* tetragonal ZrTiSi2O8 [I-4m2], periodic 1/1 multilayer: HSE06 hole mass (harmonic mean over directions) 2.131 m_e
* tetragonal MgPbP2 [I-42d]: rSCAN hole mass (harmonic mean over directions) 0.211 m_e
* CdHgC2N4 [P-3m1], 3 + 3 superlattice: MS-PBEl hole mass (harmonic mean over directions) 1.585 m_e
* monoclinic Ca2Sn4Se3S3 [P2/m], periodic 1/1 multilayer: LDA (remark: doubtful: the gap is so narrow that the bands may be inverted) hole mass (harmonic mean over directions) 0.127 m_e
* rhombohedral NaLiTa2O6 [R3], periodic 1/1 multilayer: vdW-DF3-opt2 hole mass (harmonic mean over directions) 2.563 m_e
* orthorhombic PtGeO [Pca21]: PBEsol hole mass (harmonic mean over directions) 1.119 m_e
* Cd4SSeTe2 [I-4]: PBEsol hole mass (harmonic mean over directions) 0.171 m_e
* B1 CaO: rSCAN hole mass (harmonic mean over directions) 0.875 m_e